DFT results

Within r²SCAN, V_Ag⁰ (site 1 of 3) in Ba2Ag4Zn3Ga (space group P-4m2, no. 115) (30-atom cell) is found to have a N(E) within ~0.4 eV of E_F of 0.520 states/eV per atom.
Within vdW-DF-C09, Ti_Mo⁰ in Ti3MoSi4 (space group Cmc21, no. 36) (32-atom cell, from the pure elements) (remark: doubtful: it includes the strain energy of another functional's geometry) is found to have a formation enthalpy of -1.20 eV.
Within r²SCAN, the (100) surface of UMoC2 (space group Pnma) (11.2 Å film) is found to have an E_surf of 3.45 J/m².
Within MS-PBEl, TaAu2Cu (space group P4mm) is found to have a N(E) within ~0.2 eV of E_F of 0.614 states/eV per atom and a mean Fermi velocity ⟨v_F⟩ of 4.788 10⁵ m/s.
Within GGA-PBEsol, Cr_i⁰ in CsMnCrF6 (space group P312, no. 149) (27-atom cell) is found to have a net magnetic moment of the simulation cell (spin only) of 30 μB and a highest spin moment of any atom of 4.538 μB.
Within GGA-PBEsol, As_In in Cu3Au-type Ni3In (1 in 8) is found to have a substitutional energy of -0.69 eV.
La_i⁰ in La2ScGe2 (space group P4/mbm, no. 127) (30-atom cell, from the pure elements) was studied in GGA-PBEsol, where its formation enthalpy equals 2.74 eV.
Within LDA, Pb_In in Pd4In3 (space group R-3, no. 148) (1 in 12) (remark: doubtful: it includes the strain energy of another functional's geometry) is found to have a substitutional energy of 0.90 eV.
Within MS1, S_Cl in a sheet of SbSeCl (1 in 12) (remark: doubtful) is found to have an electron work function of 5.76 eV.
Within OFR2, Cd substituting for Sc in NiAs-type ScTe (space group P63/mmc) (1 in 24) is found to have a N(E) within ~0.4 eV of E_F of 0.759 states/eV per atom.
Ti_Sc in Heusler ScCu2Al (1 in 8) was studied in GGA-PBEsol, where its N(E) within ~0.4 eV of E_F equals 0.372 states/eV per atom.
Within GGA-PBEsol, a (100) slab of WPtNi2 (space group I-4m2, no. 119) (3.6 Å film) is found to have a N(E) within ~0.2 eV of E_F of 0.924 states/eV per atom.